When an O atom (neighbours Ga at 2.00 Å (which has 4 O), Ga at 2.01 Å (5 O), In at 2.18 Å (4 O), In at 2.24 Å (4 O); 3.16 Å from the defect) at an O vacancy (charge +1; the missing O was bonded to 2 In and 2 Zn; nearest metals In at 2.2 Å, Zn at 2.4 Å, In at 2.5 Å, Zn at 2.6 Å and Ga at 3.7 Å) in low-density amorphous InGaZnO4 (5.24 g/cm³) is calculated with LAK on r²SCAN geometries (remark: a learned potential made the glass; this form is never the stable one in HSE06), the net s spin on the atom (in its PAW sphere) is 0.015 electrons and the net p spin on the atom (in its PAW sphere) is 0.112 electrons.

When the gas-phase dissociative electron attachment e⁻ + BH2(SiH3) → BH(SiH3) + H⁻ is calculated with ωB97M-V//ωB97X-D3(BJ) (remark: not checked against measurements), the thermochemical threshold energy at 0 K is 3.57 eV.

We ran PBE0-D3(BJ)//ωB97X-D3(BJ) on the gas-phase dissociative electron attachment e⁻ + SiHBrI → SiHI + Br⁻ (remark: not checked against measurements) and found that its thermochemical threshold energy at 0 K is -0.43 eV.

We ran r²SCAN+rVV10//rev-vdW-DF2 on the reaction Ir(EtCp)(CO)2* + O* → Ir(EtCp)(CO)* + CO2* on Ir(111) (remark: the same calculation in rev-vdW-DF2 missed its lab check; only an estimate, as no saddle converged) and found that its activation barrier from the separately adsorbed reactants is 0.68 eV.

We ran PBE0-D3(BJ)//ωB97X-D3(BJ) on the gas-phase dissociation Ti(NMe2)4 → Ti(NMe2)3 + NMe2 (remark: not checked against measurements) and found that its bond dissociation energy at 0 K is 3.25 eV.

When interstitial Co in diamond cubic Si (Fd-3m) (charge +1, spin 1, about Td symmetry, nucleus: Si with 4 Si at 2.36 to 2.39 Å and 1 Co at 2.74 Å, 2.74 Å from the atom with the most spin, mean of 6 alike) is calculated with HSE06, the net spin on the atom (in its Voronoi cell) is -0.008 electrons, the net s spin on the atom (in its PAW sphere) is 0.001 electrons, the net p spin on the atom (in its PAW sphere) is -0.005 electrons and the net d spin on the atom (in its PAW sphere) is 0.002 electrons.

When the surface reaction Ta(CH3C(CH2)CH3)I4(ads) → TaI4(ads) + CH3C(CH2)CH3(ads) on Al-terminated Al3Ta(110) is calculated with optB88-vdW//rev-vdW-DF2 (remark: the same calculation in rev-vdW-DF2 missed its lab check; close to its periodic image, so may depend on the cell's size), the activation barrier from the adsorbed reactant is 0.18 eV.

When an As dangling bond (backed by one As, one Ga and one In) with S in place of the As near the interface of Al2O3 on As-terminated In0.5Ga0.5As(001) (0.9 Å into the In0.5Ga0.5As from interface 1, the upper As-terminated (001) face of In0.5Ga0.5As against Al2O3) is calculated with r2SCAN (remark: one site in one model; not checked against measurements), the passivation reaction energy (negative if exothermic) exchanging atoms with orthorhombic S8 and grey As (Fermi level at mid-gap of In0.5Ga0.5As) is -0.89 eV.

We ran r²SCAN+rVV10 on Zn-Ti co-doped wurtzite AlN with 8.33% Zn and 8.33% Ti on the cation sites ((0001) film, 0% biaxial strain, one Al40Zn4Ti4N48 SQS) and found that its density is 3.587 g/cm³, its effective polar phonon frequency (perpendicular to c) is 644 cm-1 and its effective polar phonon frequency (along c) is 555 cm-1.

We ran a collision-limit estimate on ωB97M-V//PBE0-D3(BJ) on the gas-phase reaction TaPhF4 → TaF4 + Ph (remark: not checked against measurements) and found that its log10 of an upper bound on the high-pressure rate constant in s⁻¹ (200 °C) is -17.2, its log10 of an upper bound on the high-pressure rate constant in s⁻¹ (300 °C) is -10.7 and its log10 of an upper bound on the high-pressure rate constant in s⁻¹ (400 °C) is -6.2.

When Si-terminated TiSi(210) (lattice constants b < c < a) with adsorbed SiCl3 is calculated with r²SCAN+rVV10//rev-vdW-DF2 (remark: the same calculation in rev-vdW-DF2 missed its lab check), the formation energy (against HCl(g), SiH4(g) and H2(g)) is -3.98 eV.

When MoF6 adsorbed on Mo/Si-terminated tetragonal MoSi2(110) is calculated with detailed balance with unit sticking on optB88-vdW//rev-vdW-DF2 (remark: the same calculation in rev-vdW-DF2 missed its lab check on binding energies), the log10 of the desorption rate constant in s⁻¹ (200 °C) is -7.5, the log10 of the desorption rate constant in s⁻¹ (300 °C) is -3.6 and the log10 of the desorption rate constant in s⁻¹ (400 °C) is -0.9.

When dissociative electron attachment to gas-phase Sc(SiH3)3 forming SiH3⁻ and Sc(SiH3)2 is calculated with PBE0-D3(BJ)//ωB97X-D3(BJ) (remark: not checked against measurements; an electronic state is unsure), the thermochemical threshold energy at 0 K is 0.89 eV.

When the asymmetric 27.8° grain boundary (2 -8 7)/(-10 4 1) (Σ13) in fcc Cu is calculated with LAK + Landauer transport (remark: the same calculation in r2SCAN missed its lab check), the specific resistance is 0.179 fΩ m², the mean electron reflection probability (incident from the (2 -8 7) grain) is 17.7 %, the mean electron reflection probability (incident from the (-10 4 1) grain) is 16.5 % and the Landauer conductance per area is 0.9559 ×10¹⁵ S/m².

We ran r²SCAN-D4//ωB97X-D3(BJ) on the gas-phase ion-pair formation e⁻ + Sb(OEt)3 → Sb(OEt)2⁻ + OEt⁺ (rearranged) + e⁻ (remark: not checked against measurements) and found that its thermochemical threshold energy at 0 K is 8.33 eV.

We ran rev-vdW-DF2 on r²SCAN+rVV10 geometries on the reaction Al-O + H2O → Al-OH + H-O of one molecule with one Al-O bond in MgAl2O4 in non-crystalline form (one scissile bond (1.84 Å, chosen for a low TS), attacked Al center bound to 5 O, leaving-group O to 2 Al and 1 Mg at 94° and 141° to the scissile bond) (remark: the same calculation in r2SCAN+rVV10 missed its lab check on reaction energies; a learned potential made the glass; other bonds change too; the search is unsure in glasses with a metal) and found that its reaction energy (from the free gas and the empty glass, negative if favourable) is -0.51 eV.

When the reaction CH3O3S* + H2 → MeSO3H + H* at a full inhibitor layer of methanesulfonic acid (bound by MeSO3H + OH* → CH3SO3* + H2O; 0.7 per nm²) on methylated amorphous SiO2 with 2.8 × 10¹⁴ Si-CH3/cm² and 1.4 × 10¹⁴ OH/cm² (SiOCH model) (1.45 nm² surface unit cell, gas-phase pressure of 10 Pa) is calculated with transition-state theory on r²SCAN+rVV10 (remark: this method missed its lab check on layers' densities and losses; one patch of a glass that a learned potential made; the slab may have a lower form), the log10 of the net rate per site in s⁻¹, ignoring competing reactions (150 °C) is -19.7, the log10 of the net rate per site in s⁻¹, ignoring competing reactions (250 °C) is -15.6, the log10 of the net rate per site in s⁻¹, ignoring competing reactions (350 °C) is -12.8 and the log10 of the net rate per site in s⁻¹, ignoring competing reactions (450 °C) is -10.7.

When a slab model of the tetragonal ZrO2 (110) surface (P42/nmc, free-standing, 6 cation layers) (indexed using lattice constants 3.6 × 3.6 × 5.2 Å, double-sided O adsorption as peroxo species, +2 O per face per lateral cell of 26 Å²) is calculated with LDA on r²SCAN+rVV10 geometries (remark: not checked against measurements), the surface energy (mean of both faces, relative to the crystal and free O2 at 0 K) is 1.52 J/m2, the energy relative to the bulk monoclinic (P21/c) phase and free O2 at 0 K is 473.0 meV per cation, the energy of the crystal that it was cut from relative to the bulk monoclinic (P21/c) phase is 54.7 meV per cation, the energy change from the bare film (per O added as a peroxide, taking up O2, negative if favorable) is -0.522 eV and the magnitude of the difference between its faces' vacuum levels is 0.01 eV.

When the formation of SiBr2CH3* and an adsorbed bromine atom from SiBr3CH3* on silicon-terminated C49-type TiSi2(021) (Miller indices for a < c < b) is calculated with rev-vdW-DF2, the Si-Br distance in the transition state (breaking bond) is 2.59 Å, the magnitude of the transition state's imaginary frequency (rigid slab) is 70 cm-1, the net Bader charge on the adsorbate in the transition state is -0.34 e and the zero-point correction to the forward barrier is -0.03 eV.

We ran r2SCAN on an O atom (neighbours Ga at 1.84 Å (which has 4 O), Ga at 1.88 Å (5 O), In at 2.24 Å (5 O); 3.86 Å from the defect) at an O vacancy (charge +2; the missing O was bonded to 2 In and 1 Ga; nearest metals In at 2.1 Å, In at 2.7 Å, Ga at 3.0 Å, Ga at 3.1 Å and Ga at 3.2 Å) in amorphous indium-gallium oxide (1:1 In:Ga) (remark: not checked against measurements; a learned potential made the glass; includes a lasting rearrangement of the glass; without the cell's charged background, about 0.2 eV higher per unit of positive charge; with the core hole its sign may differ) and found that its initial-state O 1s binding-energy shift (relative to its element's mean in the defect-free film) is -0.13 eV and its initial-state O 1s binding-energy shift (relative to the same atom without the defect) is -0.51 eV.

When the reaction Si-O + HF → Si-F + H-O of one molecule with one Si-O bond in PSG with a cation fraction P/(P + Si) of 1/9 (model Si32P4O74) (one site picked for a low TS, d(Si–O) = 1.63 Å, CN(attacked Si) = 4 O, CN(leaving O) = 2 Si, θ(Si–O–Si) = 127°, pre-reactive complex) is calculated with r²SCAN+rVV10 (remark: the glass is a bond-switching model), the distance from the attacked Si to the leaving O is 1.65 Å, the distance from the attacked Si to the molecule's F is 3.46 Å, the distance from the molecule's F to the transferred H is 0.95 Å and the distance from the leaving O to the transferred H is 1.75 Å.

We ran PBE0-D3(BJ)//ωB97X-D3(BJ) on the gas-phase ion-pair formation e⁻ + MoOCl(OtBu) → MoO(OtBu)⁺ + Cl⁻ + e⁻ (remark: not checked against measurements) and found that its thermochemical threshold energy at 0 K is 8.26 eV.

We ran RPBE-D3//r²SCAN+rVV10 on Ti(NMe2)4 adsorbed on bare AlN(10-10) (associative (non-dissociative) adsorption at 0.59 nm⁻²) (remark: not checked against measurements; partly dissociated, with a bond stretched by over 18%) and found that its adsorption energy (negative if bound) is -4.44 eV.

When a Mo interstitial defect (Mo_i) in GaAs (gallium arsenide) (charge-neutral) is calculated with r²SCAN + T-matrix (remark: not checked against measurements), the resonant phonon-scattering frequency is 3.8 THz.

We ran r²SCAN with semicore states on an O atom (bonded to 4 In at 2.13 to 2.28 Å) in amorphous In-Ga-Zn oxide (In:Ga:Zn = 2:3:1) (defect-free, quenched sample 2) (remark: such values missed their lab check; a learned potential made the glass) and found that its quadrupole coupling C_Q of ¹⁷O is 4.12 MHz.

We ran PBE0-D3(BJ)//ωB97X-D3(BJ) on the gas-phase dissociative electron attachment e⁻ + GaMePh → GaMe + Ph⁻ (remark: not checked against measurements) and found that its thermochemical threshold energy at 0 K is 0.96 eV.

We ran PBE0-D3(BJ)/SMD//B3LYP-D4 on the aqueous reaction H2O2 + H16Si10 (SMILES [SiH2]1[SiH]2[SiH2][SiH]3[SiH2][SiH]1[SiH2][SiH]([SiH2]2)[SiH2]3) → H2O + H16OSi10 (SMILES O[Si]12[SiH2][SiH]3[SiH2][SiH]([SiH2][SiH]([SiH2]3)[SiH2]1)[SiH2]2) (un-ionized molecules at 1 M in pure water, without explicit solvation) (remark: checked against only a few measurements) and found that its Gibbs energy of reaction at 25 °C is -389.1 kJ/mol.

We ran r²SCAN+rVV10 on substitutional S on the Zr site in freestanding 1T-ZrS2 monolayer (remark: one charge is never the lowest in HSE06 (negative U); such values missed their lab check) and found that its transition level above valence band (0/-1) is 1.57 eV, its transition level below conduction band (0/-1) is -0.04 eV, its transition level relative to the vacuum level (0/-1) is -5.23 eV, its transition level above valence band (-1/-2) is 1.47 eV, its transition level below conduction band (-1/-2) is 0.06 eV and its transition level relative to the vacuum level (-1/-2) is -5.33 eV.

We ran r²SCAN+rVV10 on non-polar orthorhombic (Pbcn) HfO2 with Y on 6.25% of the cation sites, compensating vacancies on 1.56% of the O sites and uncompensated vacancies on 3.12% of the O sites (cell and ions relaxed to zero stress, single Hf30Y2O61 SQS cell) (remark: not checked against measurements; an electronic state is unsure) and found that its energy relative to the polar Pca21 phase is 93.0 meV per formula unit.

When polar orthorhombic (Pca21) ZrO2 with Zn on 9.38% of the cation sites and compensating vacancies on 4.69% of the O sites (stress-free, one quasi-random Zr29Zn3O61 cell) is calculated with r²SCAN+rVV10 (remark: not checked against measurements), the mean optical permittivity is 4.91.

We ran r2SCAN on the asymmetric 40.5° grain boundary (5 -14 3)/(-5 -13 6) (Σ23) in bcc W (remark: not checked against measurements) and found that its grain boundary energy is 2.77 J/m².

We ran PBE0-D3(BJ)//ωB97X-D3(BJ) on the gas-phase dissociation Sn(NEtMe)3 → Sn(NEtMe)2 + NEtMe (remark: not checked against measurements) and found that its bond dissociation energy at 0 K is 0.77 eV.